When a sheet of CuC2NH2Br in P-1 (1 layer) is calculated with HSE06+D3, the theoretical band gap is 1.90 eV.
When the RhMnHf₂ (110) surface in Fm3̄m, #225 (4.5 Å film) is calculated with hybrid DFT (HSE06), the theoretical band gap is 0.00 eV.
We ran DFT (PBEsol) on La2ZnPtO6 in R-3 and found that its theoretical band gap is 1.82 eV.
When the Ir₄BaGe₆ (001) surface in I4̄2m, #121 (13.4 Å film) is calculated with hybrid DFT (HSE06), the theoretical band gap is 0.00 eV.
We ran hybrid DFT (HSE06) on Sn₄AgPd₂ in R3̄m, #166 and found that its theoretical band gap is 0.00 eV.
When InHgBa₂ in Immm, #71 is calculated with DFT (PBEsol), the theoretical band gap is 0.00 eV.
When SnSiGe2C4 in I212121 is calculated with DFT (LDA), the theoretical band gap is 1.41 eV.
We ran hybrid DFT (HSE06) on Fe2Rh4Pt3 in C2/m (remark: not the ground state) and found that its theoretical band gap is 0.00 eV.
When Sn₄Cu₂Ni in C2/m, #12 is calculated with r2SCAN+rVV10, the theoretical band gap is 0.00 eV.
We ran DFT (PBEsol) on ordered MgZn₀.₅Cd₀.₅LaIn in P4̄m2, #115 and found that its theoretical band gap is 0.00 eV.
When a (100) slab of Ga₂Sc₄O (about 8 Å thick (on the ordered crystal's own axes), with Lu for the outermost Sc) is calculated with DFT (PBEsol), the theoretical band gap is 0.00 eV.
We ran hybrid DFT (HSE06) on SnCaGe₃O₉ in C2, #5 and found that its theoretical band gap is 4.97 eV.
When the (010) surface of Pd4BiAs3 in Imm2 (18.0 Å film) is calculated with HSE12s, the theoretical band gap is 0.00 eV.
We ran TASK on Hf₃La₄O₁₂ in R3̄, #148 and found that its theoretical band gap is 5.68 eV.
When LaYSc2Zn2In2 in P-4m2 is calculated with r2SCAN+SOC, the theoretical band gap is 0.00 eV.
We ran hybrid DFT (HSE06) on the (100) surface of HfTiS4 in P21 (17.4 Å film) and found that its theoretical band gap is 1.29 eV.
When the InRbP (010) surface in C2/m, #12 (4.2 Å film) is calculated with r2SCAN+rVV10+SOC, the theoretical band gap is 0.68 eV.
When Ru₅Mn in Amm2, #38 is calculated with DFT (r2SCAN), the theoretical band gap is 0.00 eV.
When the (11-20) surface of InCrO2 in R-3m (7.5 Å film) is calculated with hybrid DFT (HSE06), the theoretical band gap is 0.00 eV.
We ran DFT (PBEsol) on the CaSrGe (100) surface in P4/nmm, #129 (12.2 Å film) (remark: doubtful: the gap is so narrow that the bands may be crossed or inverted) and found that its theoretical band gap is 0.04 eV.
When the InMgLi₂ (110) surface in Fm3̄m, #225 (7.0 Å film) is calculated with hybrid DFT (HSE06), the theoretical band gap is 0.00 eV.
When the ordered K₀.₅Li₀.₅CuBr₂ (001) surface in I222, #23 (12.5 Å film) is calculated with HSE12s, the theoretical band gap is 3.91 eV.
When the (100) surface of TiTaCu in P4/nmm (8.0 Å film) is calculated with HSEsol, the theoretical band gap is 0.00 eV.
We ran hybrid DFT (HSE06) on the (100) surface of NiAuSn2 in Pmmn (5.8 Å film) and found that its theoretical band gap is 0.00 eV.
We ran BLYP on the (001) surface of RuGeSi in P4/nmm (10.7 Å film) and found that its theoretical band gap is 0.00 eV.
When the PdGdKO₃ (100) surface in C2/m, #12 (18.8 Å film) is calculated with HSEsol, the theoretical band gap is 2.40 eV.
When a two-dimensional crystal of SnPd₅Se₂ in I4/mmm, #139 (2 layers) is calculated with rVV10, the theoretical band gap is 0.00 eV.
We ran vdW-DF-cx on PbSnGa₂Au₅ in Cm, #8 and found that its theoretical band gap is 0.00 eV.
When the (110) surface of CuInSn in F-43m (13.4 Å film) is calculated with DFT (PBEsol), the theoretical band gap is 0.00 eV.
We ran hybrid DFT (HSE06) on Mg3V2O8 in R-3m and found that its theoretical band gap is 4.74 eV. Measurements on Mg3V2O8 (Cmce) find an optical gap of 3.85 eV (fundamental absorption boundary, optical absorption).
When Sc₄CSe₂S in I4̄m2, #119 is calculated with DFT (PBEsol), the theoretical band gap is 0.00 eV.
We ran hybrid DFT (HSE06) on Zn₆NbTi in P4/mmm, #123 and found that its theoretical band gap is 0.00 eV.